First-principles data

## w-aluminum nitride, O-for-N substitution adjacent to an O-for-N substitution, charge 0, C1 symmetry, atom: the defect's O with the shorter distance to its nearest Al, with 3 Al as neighbours
RPBE at r2SCAN's lattice results
single-atom (Einstein) wavenumber (stiffest axis, with all other atoms held): 614 cm-1